DFT results

According to GFN1-xTB (tight binding), Bi₃AlSe₆ (R3m) has a mean atomic volume of 24.4 A^3/atom.
At the DFT-r2SCAN level, AuLiCuPSe₄ (I-4) (uniaxial strain ∥ [001]: +1.5%) shows a computed band gap of 0.73 eV.